{"compound": "Co2TlCsBr8", "space_group": "P-1, triclinic", "method": "r2SCAN+U+rVV10", "distance to the next valence band of its spin [eV]": 0.00}
{"compound": "Cu2BaO3", "space_group": "Cmmm, orthorhombic", "method": "r2SCAN", "distance to the next valence band of its spin [eV]": 0.15}